First-principles data

At the r2SCAN+U level, MgO16Ti4V7 (space group No. 166) shows a bulk modulus of 179 GPa.